DFT results

crystal	space group	case	method	result
PtTiTaSe6	Cm, no. 8	under 1 GPa pressure	PBEsol+DMFT	largest lasting moment of a d shell in the paramagnet 0.264 μB; largest instantaneous moment of a d shell 1.519 μB; mass enhancement of the quasiparticles 1.136
Sc2IrCo	P4/mmm	-	PBEsol+DMFT	largest lasting moment of a d shell in the paramagnet 0.292 μB; largest instantaneous moment of a d shell 1.445 μB; mass enhancement of the quasiparticles 1.495
NiVAs	Pnma, no. 62	-	PBEsol+DMFT	largest lasting moment of a d shell in the paramagnet 0.352 μB; largest instantaneous moment of a d shell 1.962 μB; mass enhancement of the quasiparticles 1.389
Bi2MnO6	P-31m, no. 162	-	PBEsol+DMFT	largest lasting moment of a d shell in the paramagnet 3.106 μB; largest instantaneous moment of a d shell 3.332 μB
Ca2CoO3	Immm	on the lattice of Ca2MnO3	PBEsol+DMFT	largest lasting moment of a d shell in the paramagnet 2.908 μB; largest instantaneous moment of a d shell 2.925 μB
Au5Cr	C2/m, no. 12	uniaxial strain ε = -1% along [001]	PBEsol+DMFT	largest lasting moment of a d shell in the paramagnet 4.414 μB; largest instantaneous moment of a d shell 4.485 μB
FeCo3Hf2	R-3m, no. 166	-	PBEsol+DMFT	largest lasting moment of a d shell in the paramagnet 1.070 μB; largest instantaneous moment of a d shell 2.014 μB; mass enhancement of the quasiparticles 1.834
CoMn7	R-3m, no. 166	-	PBEsol+DMFT	largest lasting moment of a d shell in the paramagnet 3.645 μB; largest instantaneous moment of a d shell 3.778 μB
FeNi2B	Pnma	-	PBEsol+DMFT	largest lasting moment of a d shell in the paramagnet 1.800 μB; largest instantaneous moment of a d shell 2.324 μB
Co7Sn	Fm-3m	+2.4% uniaxial strain along [110], other dimensions held	PBEsol+DMFT	largest lasting moment of a d shell in the paramagnet 0.999 μB; largest instantaneous moment of a d shell 1.718 μB; mass enhancement of the quasiparticles 2.259
CoFeSi	Pnma, no. 62	under 2.5 GPa pressure	PBEsol+DMFT	largest lasting moment of a d shell in the paramagnet 0.613 μB; largest instantaneous moment of a d shell 1.790 μB; mass enhancement of the quasiparticles 1.645
TiSc2C2	C2/m, no. 12	in the Sc2MnC2 lattice	PBEsol+DMFT	largest lasting moment of a d shell in the paramagnet 0.124 μB; largest instantaneous moment of a d shell 1.547 μB; mass enhancement of the quasiparticles 1.062
FeLa2MgS6	R-3, no. 148	-	PBEsol+DMFT	largest lasting moment of a d shell in the paramagnet 2.184 μB; largest instantaneous moment of a d shell 2.520 μB
ZnCoSc	Imma, no. 74	-	PBEsol+DMFT	largest lasting moment of a d shell in the paramagnet 0.190 μB; largest instantaneous moment of a d shell 1.419 μB; mass enhancement of the quasiparticles 1.262
CuO2F	C2221, no. 20	-3% biaxial strain parallel to (001)	PBEsol+DMFT	largest lasting moment of a d shell in the paramagnet 0.114 μB; largest instantaneous moment of a d shell 0.923 μB; mass enhancement of the quasiparticles 1.463
Cd2Ti6C	Fm-3m, no. 225	in the Ti6Al2C lattice	PBEsol+DMFT	largest lasting moment of a d shell in the paramagnet 0.270 μB; largest instantaneous moment of a d shell 1.675 μB; mass enhancement of the quasiparticles 1.270